## tetragonal Hf₂ZrC₃ (space group I4/mmm, #139), lattice parameters set to Hf₂TaC₃ values
PBEsol results
density of electronic states g(E) within roughly 0.2 eV on either side of the Fermi level: 0.134 states/eV per atom